First-principles data

r2SCAN molecular dynamics predicts that the recoil ejection of Br from the surface of bromine-modified germanium (100) (starting surface: clean, p(2×2) asymmetric dimers, amount added: 4.7 atoms/nm²) (outermost Br coordinated to 1 Ge of the surface, kicked straight out along the normal, lateral cell area 1.28 nm², 0 K) (remark: not checked against measurements) has an estimated residual outward kinetic energy of Br after escape, for a recoil energy of 3.774 eV of 0.22 eV and an estimated residual outward kinetic energy of Br after escape, for a recoil energy of 4.576 eV of 1.09 eV.